First-principles data

At the GLLB-SC level, body-centered cubic argon shows a calculated smallest valence-to-conduction band gap at the same k-point of 15.35 eV. Measurements on Ar (fcc, Fm-3m) find a band gap of 14.2 eV.
According to r2SCAN+rVV10, ZrCoNi6 (P4/mmm) has a V/N of 11.7 A^3/atom.
According to MN15-L, Cr3Si-type Nb3Si (+0.8% axial strain in the [001] direction) has a density of states N(E) averaged over approximately E_F ± 0.2 eV of 1.260 states/eV per atom.
According to SG4, GeO7SnY2 (Cm, no. 8) has a m_e* of 0.45 mₑ.